First-principles data

| crystal | system | theory | remark | activation barrier (from an intermediate) [eV] | transition-state energy (relative to the separated reactants) [eV] | reverse barrier (from an intermediate) [eV] | overall barrier (largest rise from any state to a later one, desorption included) [eV] |
|---|---|---|---|---|---|---|---|
| amorphous InGaZnO4 with 6.9 OH per nm² | reaction O-SiH2I* + H2O → O-SiH2(OH)* + HI (co-reactant's ligand exchange; following O-H* + SiH2I2 → O-SiH2I* + HI; the grafted Si is bonded to one O of the surface), 1.16 nm² cell | rev-vdW-DF2//r2SCAN+rVV10 | r2SCAN+rVV10 missed its lab check on barriers; a higher saddle may lie on the way; a lower path may exist; one patch of a glass that a learned potential made | 0.94 | -0.04 | 1.39 | 1.37 |